First-principles data

K<sub>2</sub>AsOF<sub>5</sub> (I4mm, No. 107) | r²SCAN | quadrupole coupling size (As): 113 MHz | highest NQR line (As): 56.3 MHz | field gradient Vzz (O): 15.4 ×10²¹ V/m² | field gradient's asymmetry (O): 0.00 | quadrupole coupling size (O): 9.51 MHz | highest NQR line (O): 2.85 MHz